First-principles data

| Compound | Symmetry | Theory | Calculated energy band gap [eV] |
|---|---|---|---|
| KPS3 | Immm | r2SCANh | 2.6 |
| MoTa3 | No. 63 | HSE06 hybrid DFT | 0.0 |